Simulation summary

Calculations on Rb3Cr(OH)6 (R-3c) with r2SCAN+U (remark: has imaginary modes; without LO-TO splitting) yield a top zone-centre optical mode of 3787 1/cm.